Simulation summary

[r²SCAN+rVV10] monoclinic SrFe2O4·H2O [#8]: heat of formation = -1.82 eV atom⁻¹
[r²SCAN] TaO(AsO4) [C2]: volume = 12.4 Å³/atom
[r²SCAN] orthorhombic NpVB4 (neptunium vanadium boride) [#55]: heat of formation = -0.70 eV atom⁻¹
[rev-vdW-DF2] rhombohedral BaTeBr6 [#148]: volume = 31.9 Å³/atom
[r²SCAN] orthorhombic Mg3ScBN4 [#63]: magnetic moment = 0.00 μB per atom
[HSE06+D3] triclinic C4H2S4 [#1]: computed smallest direct gap = 1.62 eV, mass per unit volume = 1.93 g/cm^3
[PBEsol] orthorhombic EuAsO4 (europium(III) arsenate) [#63]: energy to promote an f electron to empty band states (Hubbard-I limit) = 8.6 eV
[r²SCAN+U] orthorhombic Rb2NaCoCl6 (rubidium sodium cobalt chloride) [#71]: maximum atomic magnetic moment μ_max = 2.99 μ_B, spontaneous magnetization = 0.00 T, E(lowest non-FM order) − E(FM) = -10 meV per magnetic atom